Simulation summary

Task: estimate the r2SCAN+D4 result for Li$_{2}$IBr (space group P4mm).
Answer: net magnetic moment μ 0.00 μB per atom

Task: estimate the r2SCAN+D4 result for ZrGe$_{2}$TeF$_{6}$ (space group Amm2).
Answer: computed energy gap 2.12 eV

Q: What does HSE06 hybrid DFT give for LiIn(CO$_{3}$)$_{2}$ (space group R$\bar{3}$)?
A: The V/N is 10.1 Å3/atom.

Task: estimate the HSE06 hybrid DFT result for CaBiO$_{2}$Cl (space group P2$_{1}$/m).
Answer: computed energy gap 4.55 eV

Q: What does r2SCAN meta-GGA give for CuTaN2 (space group P21/m)?
A: The mass per unit volume is 9.17 g/cm3 and the cohesive energy (E$_{coh}$) is 6.07 eV atom⁻¹.

Task: estimate the GGA-PBEsol result for BaYAu2Si2 (space group P-3m1).
Answer: square-wire resistivity ρ (w = 8 nm, T = 300 K) 72.2 μΩ·cm

Q: What does r2SCAN, of the electrons alone, at long wavelengths give for CaCd(SeCN)$_{4}$ (space group P$\bar{1}$)?
A: The refr. index is 1.864 and the birefringence δ is 0.401.

Task: estimate the r2SCAN meta-GGA result for PbF2 (space group P-3m1).
Answer: electronic contribution to the dielectric constant 3.44
Experimentally, PbF2 (phase not stated) has an electronic permittivity of 3.08.